DFT results

substitutional Cl on the O site in amorphous Ga-Zn-O (Ga:Zn = 1:5) (O site, originally CN = 4 with r(O–Zn) = 1.90, 1.95, 1.99, 2.06 Å) was studied in HISS (remark: a learned potential made the glass; not checked against measurements; one site in one model), where its Fermi level, counted upwards from the conduction band minimum, at which the ion takes two electrons and parts into a neutral O vacancy and a distant ion (charge +1) equals 0.04 eV.
Os on Zr's site in monoclinic ZrO2 (P21/c) (charge +2, spin 1, about C1 symmetry, nucleus: O with 1 Os at 2.01 Å and 3 Zr at 2.21 to 2.35 Å, 2.01 Å from the atom with the most spin) was studied in PBEsol on HSE06 geometries, where its isotropic ¹⁷O HFCC equals -2.02 MHz, its anisotropic ¹⁷O hyperfine coupling constant b (A∥ = a + 2b) equals -4.29 MHz, its ¹⁷O quadrupole coupling constant equals -5.15 MHz and its atomic spin population (Voronoi partitioning) equals 0.083 electrons.
Within ωB97X-D3(BJ), the transition state of the gas-phase protolysis Ti(N(CH3)2)2Cl2 + CH3OH → Ti(N(CH3)2)2(CH3O)Cl + HCl (on the S = 0 spin surface) is found to have an imaginary frequency magnitude of 554 cm⁻¹ and a net Hirshfeld charge on the first reactant moiety of -0.05 e.
Within PBEsol ΔSCF on HSE06 geometries, an O atom (bonded to 2 Si at 1.62 Å with an angle of 142°; 4.8 Å from the defect's centre; 4.1 Å into the amorphous SiO2 from the interface) at an O vacancy (charge 0; 5.5 Å into the amorphous SiO2 from the interface) in a stack of (11̄00) GaN capped with SiO₂ (remark: atoms' shifts narrowly missed their lab check; one small model of the interface) is found to have a ΔBE(O 1s) vs. the interior mean of defect-free amorphous SiO₂ of -0.04 eV, an initial-state (IS) core-level shift ΔEIS of O 1s, with the mean binding energy inside the defect-free amorphous SiO₂ taken as zero of 0.18 eV and an O 1s binding energy shift arising from final-state effects, relative to the average line inside the amorphous SiO₂ in the absence of the defect of -0.22 eV.
A defect pair of the O self-interstitial and a H interstitial defect in hexagonal La₂O₃ (P3̄m1) (charge -1, at a 6-fold site of O, C2h symmetry, local vibrational mode: the highest of 5, a bend or wag of H across its bonds to O and O) was studied in r²SCAN (remark: the structure may be metastable in r2SCAN), where its deuterium isotopic shift Δν in the harmonic approximation (D substituted for the defect H) equals -359.6 cm⁻¹ and its harmonic H/D frequency ratio with the defect's H replaced by D equals 1.389.
Within r²SCAN, a threefold-coordinated Si atom bonded to two Ge and one Si close to the interface between a HfO₂/SiO₂ bilayer and Si₀.₇₅Ge₀.₂₅(001) epitaxially strained to Si (0.6 Å into the Si0.75Ge0.25 from interface 4, the lower (001) face of Si0.75Ge0.25 against SiO2, total charge +1, reaction: Si-H → H in one of that atom's back bonds) (remark: one path at one site in one model; a carrier stays in the bands, so the reacting atoms have another charge; only H's modes are counted; the same calculation in HSE06 missed its lab check) is found to have a zero-point energy contribution to the forward reaction barrier for hydrogen (¹H) of -0.055 eV, a ZPE correction to Ea,fwd with D in place of H of -0.039 eV, a zero-point vibrational energy correction to the reverse activation barrier, ordinary hydrogen (¹H) of -0.023 eV, a zero-point vibrational energy correction to the reverse activation barrier, deuterium isotope of -0.016 eV, a zero-point energy correction to the reaction energy, with hydrogen of -0.033 eV and a ZPE correction to the reaction energy (D) of -0.023 eV.
Within HSE06 on r2SCAN geometries, an H atom (neighbours In at 1.88 Å (which has 5 O), In at 2.11 Å (5 O); nearest O at 2.73 and 2.87 Å) at an O vacancy holding one H (charge +1; as H on metal; the missing O was bonded to 3 In and 1 Zn; nearest metals In at 2.1 Å, In at 2.2 Å, In at 2.5 Å, Zn at 2.7 Å and In at 3.6 Å) in amorphous In-Zn oxide (In:Zn = 2:1) (remark: such values missed their lab check, which had only other elements; a learned potential made the glass; includes a lasting rearrangement of the glass) is found to have a C_Q (e²qQ/h) of ²H of 0.050 MHz and an asymmetry ηQ of the quadrupole coupling tensor of 0.06.
Within ωB97X-D3(BJ), the ScBr₃ + SiF₄ → ScBr₂F + SiBrF₃ TS (ligand exchange, gas phase) (on the S = 0 spin surface) is found to have a length of the forming Si–Br bond of 2.51 Å and a Mayer bond index for the forming Si-Br bond of 0.64.
The band of the antisymmetric C-H stretch of CH3 bonded to Si (6 modes per cell) at the reacting site before the step O-SiMe3* + ZrCp(NMe2)3 → O-Zr(C5H5)(NMe2)2* + SiMe3(NMe2) (earlier: SiMe3(NMe2) binds at O-H and loses NMe2 as HNMe2) on low-cristobalite SiO₂(101) (single-silanol coverage: 4.9 nm⁻²) (supercell cross-section 1.6 nm²) was studied in r2SCAN+rVV10, where its average length of the stretching bonds equals 1.095 Å and its k∥ (Cartesian, interatomic, along the bond) equals 30.0 eV/Å².
Within RPBE//r2SCAN+rVV10, the reaction I* + H* → HI(g) (recombinative desorption) at the two atoms of one dimer (Ge-I and Sn-H) on 2×1-reconstructed Ge(001), otherwise Cl-terminated (periodic surface cell, 2.56 nm²) (remark: r2SCAN+rVV10 missed its lab check on barriers) is found to have an activation barrier of 0.87 eV, a reverse barrier from the adsorbed products of 0.18 eV and an energetic span δE, max(Ej − Ei) with state j after state i, desorption included of 0.88 eV.
Within LDA, wurtzite GaN with 33.3% Ca and 16.7% Nb on the cation sublattice (zero external stress, random alloy modelled by one Ga₂₄Ca₁₆Nb₈N₄₈ SQS) (remark: not checked against measurements) is found to have a c-axis lattice constant of 5.212 Å.
Within LAK with a full core hole on r2SCAN geometries, an O atom (of a hydroxyl; neighbours In at 2.18 Å (which has 6 O), In at 2.21 Å (6 O), In at 2.44 Å (6 O); H at 0.994 Å; 0.99 Å from the defect) at interstitial H (charge +1; as a hydroxyl; nearest metals Zn at 2.2 Å, In at 2.4 Å, In at 2.6 Å, Ga at 2.6 Å and In at 2.9 Å) in amorphous In-Ga-Zn-O (In:Ga:Zn = 3:1:1) (convolved with a 1 eV broadening function, energies calibrated on the observed peak of ZnO) (remark: such values missed their lab check; a learned potential made the glass) is found to have a X-ray absorption onset E_onset at the O K edge (0.25 Mb criterion) of 533.28 eV, a center of mass of the O K-edge XAS spectrum between 528 and 548 eV of 539.48 eV, a photon energy of the 1st of 3 absorption maxima at the oxygen K edge of 534.8 eV, an energy position of oxygen K-edge XANES peak 2 of 3 of 539.0 eV and a position of the 3rd of 3 oxygen K-edge X-ray absorption peaks of 546.2 eV.
An O atom (bonded to 3 In; to 3 In and 1 Zn without the defect; 2.71 Å from the defect) at interstitial H (charge +1; as a hydroxyl; nearest metals Zn at 2.5 Å, Zn at 2.5 Å, In at 2.7 Å, In at 3.0 Å and In at 3.0 Å) in amorphous In-Zn-O with In:Zn = 1:1 was studied in LAK on r2SCAN geometries (remark: such values missed their lab check; a learned potential made the glass), where its ¹⁷O NMR quadrupolar coupling parameter C_Q equals 4.86 MHz.
A defect pair of a S substitutional on N and a C substitutional on N in wurtzite AlN (P6₃mc) (charge +1, spin 1/2, about Cs symmetry, nucleus: Al with 3 N at 1.88 to 1.90 Å and 1 C at 1.94 Å, 1.94 Å from the atom with the most spin, mean of 2 alike) was studied in r2SCAN on HSE06 geometries, where its aluminum-27 nuclear quadrupole coupling eQV_zz/h equals -4.64 MHz and its atomic spin population (Voronoi partitioning) equals 0.001 electrons.
Within harmonic transition-state theory on RPBE//rev-vdW-DF2, the elementary step SiH₂I₂* → SiH₂I* + I* over Ni/Si-terminated NiSi(111) with 7.8 Ni adatoms per nm² (cell cross-section 1.16 nm^2) (remark: a bond is so stretched that an adsorbate may be little more than its pieces; the path may rise further; only an estimate, as no saddle converged; further bonds break past the saddle) is found to have a 300 °C reverse rate constant per site at unit coverages, log10(k/s⁻¹) of 8.2.
Within B2GP-PLYP-D3(BJ)//ωB97X-D3(BJ), the loss of CO from Cr(CO)₅(N₂) to give Cr(CO)₄(N₂) in the gas phase (remark: not checked against measurements) is found to have a bond dissociation energy (BDE) at 0 K of 1.88 eV.
Within r²SCAN, a Ga atom (bonded to 4 O at 1.84 to 1.90 Å) in amorphous Ga-Zn-O with Ga:Zn = 1:1 (quenched structure 6, no defects) (remark: such values missed their lab check; a learned potential made the glass) is found to have a C_Q(⁷¹Ga) of -14.8 MHz and an asymmetry ηQ of the quadrupole coupling tensor of 0.85.
Within HSE06, a defect pair of the O vacancy and an Ag substitutional on Zn in zincite (OZn) (total magnetic moment 1 μB for q = +2 and 0 μB for q = +1) (remark: such energies were too low in their lab check) is found to have a vertical emission energy for recombination of a conduction band electron with the defect in charge state +2 of 1.32 eV and an E_abs for hole photoemission to the valence band from q = +2 (vertical) of 1.23 eV.
TiI₄ on NH-terminated TiN(111), with 1 ML NH in the next-layer N sites (undissociated, 1.08 molecules/nm²) was studied in vdW-DF2 (remark: not checked against measurements; an idealized termination), where its adsorption energy, defined as E(adsorbate/surface) − E(surface) − E(free adsorbate) equals -1.12 eV.
A surface O atom (bonded to H, and to Si of the adsorbate; donating an H bond to O; 0.3 Å above the adsorbate-free surface's top heavy atom) beside reacted SiHCl3 (split into Cl3HOSi (with OH from the slab, with no bond to the surface) and H (on Si)) on dimerized (100) face of Si₀.₅Ge₀.₅, each dimer carrying OH on its silicon atom and H on its germanium atom, with the OH groups zigzagging from side to side along the row (surface coverage 0.82 nm⁻²) was studied in PBEsol ΔSCF on r2SCAN+rVV10 geometries (remark: its lab check passed, but had no case like this; one random arrangement of the alloy; other products may be lower), where its O 1s BE (vs. E_vac of the adsorbate-free surface, one-point calibration to experiment) equals 536.87 eV.
A defect pair of the N vacancy and a Ti substitutional on Si in beta-N₄Si₃ (N site with 3 Si ligands, mean bond length 1.73 Å, net spin moment 0 μB when the charge is +1 and 1 μB when it is 0) was studied in HSE06 (remark: such values missed their lab check), where its PL band width W(0 K) for electron capture by the +1 state equals 0.55 eV and its 0 K emission peak width (FWHM) for capture of a VBM hole by the 0 charge state equals 0.55 eV.
Within harmonic transition-state theory on rev-vdW-DF2, the reaction CO* → C* + O* on Al-terminated RuAl(100) precovered with 11.2 CO per nm² (cell cross-section 1.07 nm^2) (remark: this method missed its lab check on clean surfaces' barriers; the surface itself rearranges) is found to have a log10 kf(200 °C) in s⁻¹ of -12.2, a log10 kf(300 °C) in s⁻¹ of -8.6, a log10 kf(400 °C) in s⁻¹ of -6.0 and a log10 γ (reaction probability per gas-phase collision with the surface, no blocking by the layer, 300 °C) of -21.4.
A defect pair of the Zn vacancy and a W substitutional on In in monoclinic GaInO₄Zn (P2/m) (ordered-cation cell, In site, coordination number 6 (O), d_avg = 2.19 Å, M = 0 μB (q = +1), M = 1 μB (q = 0)) was studied in r²SCAN (remark: one charge would lose its carrier to a band; this method missed its lab check), where its (+1/0) donor level above the valence band equals 1.98 eV and its (+1/0) donor level below the conduction band equals -0.19 eV.
an extra La atom in amorphous MgSiO3 (charge +1, Fermi level at mid-gap, mean over cells' lowest sites) was studied in r²SCAN (remark: not checked against measurements; a learned potential made the glass), where its solution energy relative to bulk La equals -2.20 eV and its dissolution energy with respect to a free La atom equals -6.13 eV.